amorphous SiO2 with 4.1 OH per nm², reaction AlH3(NMe3) → AlH3* + NMe3 (AlH3(NMe3) = trihydrido(trimethylamine)aluminium), 1.45 nm² cell
functional: r2SCAN+rVV10
remark: one patch of a glass that a learned potential made; the slab has a lower form
final-state (FS) bond length of the new Al–O bond: 1.96 Å